Computed values

Calculations on Y<sub>2</sub>Co<sub>2</sub>Zn (Immm) with PET-OMat-S (machine-learned potential) yield a Voigt–Reuss–Hill shear modulus of 31.58 GPa, a Hill-averaged Young's modulus of 84.57 GPa, a Poisson's ratio (Hill) of 0.339, a v<sub>L</sub> (polycrystal) of 4.451 km s⁻¹, an isotropic aggregate V<sub>S</sub> of 2.198 km s⁻¹ and an elastic-constant Debye temperature T<sub>D</sub> of 278.6 K.
With MACE-MPA-0 (machine-learned potential), we obtain for Hf<sub>2</sub>Ti<sub>2</sub>Cr<sub>3</sub>N<sub>7</sub> (R3m) a Voigt–Reuss–Hill shear modulus of 102.7 GPa, a Hill-averaged Young's modulus of 268.6 GPa, an elastic stiffness c11 of 366.5 GPa, an elastic stiffness c12 of 161.4 GPa, an elastic stiffness c13 of 164.2 GPa and an elastic stiffness c33 of 382.7 GPa.
With vdW-DF2, we obtain for W substituting for Mg (6-fold site) in Mg3Nb6O11 (P-3m1) (1 in 6) a M<sub>tot</sub> per cell of 1.997 Bohr magnetons and a largest local spin magnetic moment μ<sub>spin</sub> of 1.220 Bohr magnetons.
Calculations on a Cd<sub>Ga</sub> center (site 2 of 3) in AgInGa<sub>4</sub>Te<sub>8</sub> (C2) (12.5% Cd doping) with r2SCAN yield a unit-cell edge length a of 8.782 Å, a lattice parameter b of 12.00 Å, a cell length c of 8.693 Å, an average distance from the dopant site to its 4 nearest neighbors of 2.810 Å and a relative change in volume per atom of 0.887 %.